Calculated properties

According to rev-vdW-DF2, the reaction Al(EtCp)Cl2* → Al(EtCp)Cl* + Cl* on Al/Ir-terminated IrAl(110) (remark: this method puts whole depositions too far uphill) has an energy of reaction with all species adsorbed separately of 0.04 eV.
At the r2SCAN with semicore states level, a Zn atom (bonded to 4 O at 1.92 to 2.02 Å) (the higher in coupling of 2 such) in melt-quenched amorphous InGaZnO4 (quench rate 270 K/ps) (undefected host, quenched structure no. 1) (remark: such values missed their lab check; a learned potential made the glass) shows a C_Q(⁶⁷Zn) of 22.3 MHz.
According to ωB97M-V//ωB97X-D3(BJ), the gas-phase dissociation SeMe(CF3)⁻ (in loosely held pieces) → Se(CF3)⁻ + CH3 (remark: not checked against measurements) has an energy of dissociation at 0 K of 0.10 eV.
According to ωB97M-V//ωB97X-D3(BJ), ion-pair production in the gas phase (e + GaH2(NH2) → GaH2⁺ + NH2⁻ + e) (remark: not checked against measurements) has a minimum energy thermochemically required for the reaction at 0 K of 10.25 eV.